Q: What does r2SCAN+rVV10 give for the reaction Al-O + NH3 → Al-NH2 + H-O of one molecule with one Al-O bond in amorphous phase of HfAl$_{2}$O$_{5}$ (reactant geometry, molecule beside one Al–O bond (1.8 Å) picked for low saddle-point energy, attacked Al bound to 4 O, leaving O shared by 3 Al, angles of 120° and 131° with this bond) (remark: a learned potential made the glass; other bonds change too)?
A: The leaving-group distance d(Al–O_lg) at the attacked Al is 3.23 Å, the d(Al–N) between the attacked atom and the N from the molecule is 2.97 Å, the d(N_molecule–H_transferred) is 1.02 Å and the distance between the leaving O and the transferred H is 3.33 Å.

Q: What does r2SCAN+rVV10 give for the reaction Al-O + H2S → Al-SH + H-O of one molecule with one Al-O bond in amorphous phase of Al$_{2}$O$_{3}$ (post-reaction structure, one 1.77 Å bond selected for a low transition state, 4 O on the attacked Al, 3 Al on the leaving O, angles to that bond at O of 91° and 138°) (remark: a learned potential made the glass; other bonds change too; the attacked bond doesn't fully break)?
A: The leaving-group distance d(Al–O_lg) at the attacked Al is 1.89 Å, the d(Al–S) between the attacked atom and the S from the molecule is 2.47 Å, the d(S_molecule–H_transferred) is 2.34 Å and the distance between the leaving O and the transferred H is 0.98 Å.